Calculated properties

orthorhombic Cu3LaBa2O7 (Pmmm), (001) plane strained biaxially by +0.8%; DFT (r2SCAN) (remark: doubtful); average DOS within approximately ±0.4 eV of the Fermi level: 0.296 states/eV per atom
monoclinic Zn2HgCdTe4 (Cm); PW91 (remark: doubtful: it includes the strain energy of another functional's geometry); ΔEf: -0.38 eV/atom
rhombohedral GaAlN2 (R-3m); revPBE; V/N: 9.3 Å³ per atom
ZrHf2S2Se4, two-dimensional crystal; DFT (r2SCAN); electron affinity χ: 5.09 eV